compound	symmetry	theory	result
CuCr2O5	C2/c	r2SCAN+U	other spins edge below the valence band top 0.56 eV; other spins edge above the conduction band bottom 2.22 eV
α-bismuth monobromide	C2/m	r2SCAN+rVV10	mean Bader charge (Bi) 0.56 e; mean Bader charge (Br) -0.56 e
barium silver zinc germanide Ba2AgZn4Ge3	P-4m2	r2SCAN	permittivity at 633 nm (ε1) 6.2; permittivity at 633 nm (ε2) 23
Ca3CmTi4O12	Pm	HSE06	theoretical gap of one spin 4.18 eV